{"formula": "alpha-Al₂O₃", "case": "nearest-neighbor Si(Al)–Si(Al) pair, charge -1, spin 1/2, about C3 symmetry, nucleus: O with 4 Al at 1.85 to 1.98 Å, 4.11 Å from the atom with the most spin, mean of 3 alike", "xc": "HSE06 hybrid DFT", "remark": "this charge is never the stable one", "smallest-magnitude principal value of the ¹⁷O hyperfine tensor [MHz]": -2.97, "¹⁷O A-tensor eigenvalue of intermediate magnitude [MHz]": -3.01, "principal component of A(¹⁷O) with the largest absolute value [MHz]": -4.23, "A_iso^core(¹⁷O) [MHz]": 0.18}
{"formula": "cubic HfC", "sg": "Fm3̄m", "case": "vacancy-assisted gold migration, substitutional on the C site, paired with V_C", "xc": "optB86b-vdW on r²SCAN geometries", "remark": "the same calculation in r2SCAN missed its lab check", "Q at fixed vacancy concentration [eV]": 3.74}
{"formula": "amorphous InGaO_x (In/Ga = 1/2)", "case": "In atom (bonded to 5 O; to 6 O without the defect; 3.38 Å from the defect) at interstitial H (charge -1; as a hydroxyl; nearest metals Ga at 2.5 Å, In at 2.7 Å, Ga at 3.1 Å, In at 3.2 Å and Ga at 3.2 Å)", "xc": "HSE06 on r²SCAN geometries", "remark": "such values missed their lab check, which had only other elements; a learned potential made the glass; the structure isn't a minimum in HSE06; metals trap two of the electrons, and in HSE06 such forms are almost never as stable as charge +1; includes a lasting rearrangement of the glass", "C_Q (e²qQ/h) of ¹¹⁵In [MHz]": 393}
{"formula": "amorphous InGaO_x (In/Ga = 1/5)", "case": "O atom (bonded to 3 Ga at 1.89 to 2.02 Å), undefected host, quenched structure no. 8", "xc": "HSE06 on r²SCAN geometries", "remark": "such values missed their lab check; a learned potential made the glass", "C_Q (e²qQ/h) of ¹⁷O [MHz]": 5.13}
{"formula": "amorphous indium gallium zinc oxide with an atomic ratio of In:Ga:Zn = 5:1:6", "case": "O atom (bonded to 1 In and 3 Zn; 3.12 Å from the defect) at interstitial H (charge -1; as a hydroxyl; nearest metals Zn at 2.2 Å, Zn at 2.4 Å, In at 2.5 Å, Zn at 2.7 Å and In at 2.7 Å)", "xc": "r2SCAN meta-GGA", "remark": "such values missed their lab check; a learned potential made the glass; it may ionize in a larger cell; metals trap two of the electrons, and in HSE06 such forms are almost never as stable as charge +1", "C_Q (e²qQ/h) of ¹⁷O [MHz]": 1.04, "quadrupolar asymmetry parameter η_Q": 0.26}
{"formula": "wurtzite GaN", "sg": "P63mc", "case": "B on Ga's site next to Li on Ga's site, charge -2, C1 symmetry, local vibrational mode: the 8th highest of 8 found about its light atoms, in a phonon gap", "xc": "r2SCAN meta-GGA", "remark": "further local modes may be missing", "fraction of the mode's kinetic energy on one N atom 1.55 Å from the defect B atom": 0.38, "kinetic energy fraction of the mode localized on a Li atom near the defect": 0.15, "KE(defect B)/KE(mode)": 0.11, "fraction of the mode's kinetic energy on one N atom 1.69 Å from the defect B atom": 0.03}
{"formula": "TiN", "sg": "Fm3̄m", "case": "ordered alloy with Mn substituting for 1 of 8 Ti atoms, neutral Ti7MnN8 cell of symmetry Fm-3m, in tension along [100], other stresses relaxed", "xc": "r2SCAN meta-GGA", "ΔV/V_0 at 1% tensile strain [%]": 0.6, "ΔV/V_0 at 2.5% tensile strain [%]": 1.5, "ΔV/V_0 at 5% tensile strain [%]": 3.1, "ΔV/V_0 at 7.5% tensile strain [%]": 4.6, "ΔV/V_0 at 10% tensile strain [%]": 6.3, "ΔV/V_0 at 12.5% tensile strain [%]": 7.9}
{"formula": "Ge-Si hydrolysis step in acidic wet etching of SiGe (modeled by the GeH(OH)₂-SiH₃ cluster) with aqueous H₃O⁺", "case": "3 additional explicit water molecules, 1 M etchant, dissociative pathway", "xc": "LC-ωPBE-D3(BJ)/SMD//B3LYP-D4", "remark": "this method missed its lab check; the change with temperature is unreliable; probably too high, as the hydronium must stay beside the bond; ωB97M-V's barriers for Ge and SiGe are far above those from measured etch rates", "log10 of the pseudo-first-order Eyring rate constant per bond in s⁻¹ at 80 °C and 1 mol/L etchant": -20.8, "log10 of the pseudo-first-order Eyring rate constant per bond in s⁻¹ at 160 °C and 1 mol/L etchant": -16.3}
{"formula": "bare W(110)", "case": "N atom (bonded to 2 C and Zr, and to W of the surface; one of 2 alike) of intact adsorbed ZrCp(NMe2)3, coverage 0.88 per nm²", "xc": "RPBE ΔSCF on r²SCAN+rVV10 geometries", "remark": "its lab check passed, but had no case like this; partly dissociated, with a bond stretched by over 18%", "N 1s core-level binding energy (CLBE, Fermi-level reference, aligned to one measured peak) [eV]": 398.70}
{"formula": "Ru impurity in the Σ5 (001) twist GB of fcc Ir", "case": "energetically preferred site, 0.74 nm² of boundary area per solute atom", "xc": "r2SCAN meta-GGA", "shortest Ru–Ir interatomic distance involving the solute [Å]": 2.63, "Bader charge of solute Ru [e]": 0.40, "Voronoi volume of the Ru solute [Å³]": 14.0}
{"formula": "gas-phase dissociation YCl2(OSiMe3)⁺ → YCl2 + OSiMe3⁺ (rearranged)", "xc": "ωB97M-V//ωB97X-D3(BJ)", "remark": "not checked against measurements", "D(0 K) [eV]": 2.60}
{"formula": "α-quartz GeO₂", "sg": "P3₁21", "case": "nearest-neighbor Si(Ge)–Hf(Ge) pair, charge +1, spin 1/2, about C1 symmetry, nucleus: Si with 4 O at 1.59 to 1.69 Å, part of the defect, 1.69 Å from the atom with the most spin", "xc": "r²SCAN on HSE06 geometries", "remark": "HSE06, which gave the structure, may spread the hole too far", "Voronoi atomic spin population ρ [electrons]": -0.015}
{"formula": "a-SiCN:H (21 at.% H, Si₄₆N₃₂C₂₆H₂₈)", "case": "reaction Si-N + HCl → Si-Cl + H-N of one molecule with one Si-N bond, reaction at one 1.79 Å bond selected for a low product state, where the attacked Si has 1 H and 3 N ligands and the departing N binds 3 Si at 89° and 120° to that bond", "xc": "r²SCAN+rVV10", "remark": "not checked against measurements; the glass is a bond-switching model; this glass's gap and easiest reactions may be those of defects", "pre-reaction complex (PRC) formation energy from the free gas molecule and the empty glass host [eV]": -0.58}
{"formula": "Ti", "sg": "P63/mmc", "case": "interstitial S, under 1 bar each of H2S and H2, if no compound forms", "xc": "r²SCAN+rVV10 on rescaled r²SCAN geometries", "remark": "not checked against measurements; beyond the dilute limit, so only a formal value", "log10 of the sulfur solubility (atoms per host atom) at 100 °C": 24.7, "log10 of the sulfur solubility (atoms per host atom) at 400 °C": 12.4, "log10 of the sulfur solubility (atoms per host atom) at 800 °C": 6.8}
{"formula": "ZrO₂ on Al₂O₃ (both amorphous)", "case": "O atom (bonded to 3 Zr at 2.04 to 2.30 Å; 1.7 Å from the defect's centre; 5.6 Å into the amorphous ZrO2 from the interface) at an O vacancy (charge +2; 5.6 Å into the amorphous ZrO2 from the interface) in a stack", "xc": "HSE06 hybrid DFT", "remark": "one small model of the interface; includes a wider rearrangement of the stack", "IAO partial charge on O in the ground state [e]": -0.83}
{"formula": "Si(OEt)4 adsorbed on bare Pd(111)", "case": "coverage 0.95 per nm², intact", "xc": "vdW-DF2", "remark": "the same calculation in r2SCAN+rVV10 missed its lab check", "adsorption energy (negative if bound) [eV]": -1.06}
{"formula": "Mg at the Rh(111)/3C-SiC(111) coincidence interface with Si-terminated SiC", "case": "A = 0.75 nm² per solute, coincidence lattice of 4:3 surface meshes, azimuthal rotation 30°, SiC strained by 0.7% and 0.7%", "xc": "r2SCAN meta-GGA", "remark": "this method missed its lab check; an idealized interface, with no sites tried inside the SiC; the conductor would break within itself first; includes a transfer of charge that parted faces wouldn't have", "Rice-Wang change in work of separation per solute atom, solute on the SiC fracture surface (negative if embrittling) [eV]": 0.27, "W_sep(segregated) − W_sep(clean) per unit area, solute on the SiC fracture surface [J/m2]": 0.06}
{"formula": "one Al atom on free-standing monolayer 1T-SnS2 with two S vacancies, one in each face and as close as they can be", "xc": "rev-vdW-DF2 on r²SCAN+rVV10 geometries", "remark": "the same calculation in r2SCAN+rVV10 missed its lab check; a lower state that displaces an atom of the sheet isn't counted", "binding strength at the deepest site, measured from the isolated atom (positive if bound) [eV]": 3.28}
{"formula": "dissociation of adsorbed Al(CH₃)₂Cl into adsorbed Al(CH₃)Cl and CH₃ on the Al-terminated (001) surface of θ-CuAl₂ carrying 2.2 1-dimethylamino-2-propoxide (dmap) ligands per nm²", "case": "1.83 nm² cell, dmap: 1-dimethylamino-2-propoxide", "xc": "r²SCAN+rVV10//rev-vdW-DF2", "remark": "the same calculation in rev-vdW-DF2 missed its lab check on clean surfaces' barriers; the surface itself rearranges; the layer rearranges into a higher form than its reference, and a lower one may exist; getting through the layer probably has a higher barrier", "barrier height from the adsorbed reactant to the transition state [eV]": 1.02, "transition-state energy relative to the gas-phase reactant [eV]": -0.50}
{"formula": "amorphous indium gallium zinc oxide with an atomic ratio of In:Ga:Zn = 2:1:2", "case": "O atom (bonded to 1 In, 1 Ga and 2 Zn; 3.73 Å from the defect) at an O vacancy with one H 3.5 Å away (charge -1; as H on metal; the missing O was bonded to 1 In, 1 Ga and 1 Zn; the metals nearest to the vacant site are Zn at 1.7 Å, In at 1.9 Å, In at 2.4 Å, Zn at 3.3 Å and In at 3.4 Å)", "xc": "r2SCAN meta-GGA", "remark": "not checked against measurements; a learned potential made the glass; it may ionize in a larger cell; metals trap two of the electrons, and in HSE06 such forms are almost never as stable as charge +1; without the cell's charged background, about 0.2 eV higher per unit of positive charge; with the core hole its sign may differ", "initial-state O 1s binding energy relative to the average for oxygen in the defect-free film [eV]": 0.07, "O 1s binding energy shift in the initial-state approximation, relative to the same atom without the defect [eV]": -0.38}
{"formula": "Ru(dmpd) adsorbed on Ru(10-15) precovered with 13.3 O per nm²", "case": "1.35 nm² cell, dmpd: 2,4-dimethylpentadienyl", "xc": "rev-vdW-DF2", "remark": "the search may have missed a lower arrangement of the layer", "shortest bond from adsorbate Ru to surface Ru [Å]": 2.80, "longest Ru-C bond length in the adsorbate [Å]": 2.22, "maximum C-C bond length within the adsorbate [Å]": 1.50}
{"formula": "gaseous Hf(OMe)4(thf)", "case": "name: tetramethoxo(tetrahydrofuran)hafnium", "xc": "ωB97M-V without VV10//ωB97X-D3(BJ)", "μ_tot [D]": 2.58}
{"formula": "amorphous Si3N4 with 4.3 F and 4.3 NH per nm²", "case": "etch step (*N)2SiF2 + Cl(g) → (*N)SiClF2 + *N• (Cl• breaking the Si-N back bond, from the Si side; once the site has reacted with 1 HF), four-coordinate silicon site, initial bond distances 1.58 and 1.58 Å to fluorine, 1.73 and 1.74 Å to nitrogen, 1.16 nm² cell", "xc": "HSE06-D3(BJ)//r²SCAN+rVV10", "remark": "not checked against measurements; one patch of a glass that a learned potential made; one site of one small amorphous model; the surface is metastable, as it has a lower form; without the halogen atom's spin-orbit coupling", "initial-state adsorption energy E_ads (negative values indicate binding) [eV]": -0.87, "minimum ΔE_rxn over the sites sampled (separated reactants → product) [eV]": -0.67}
{"formula": "isolated Zr adatom at a close-packed step edge of Ag(100)", "xc": "RPBE", "remark": "the adatom is metastable, as it's lower once it enters or rearranges the surface; functionals disagree on its spin", "energy at the lower step edge relative to the terrace [eV]": -0.536}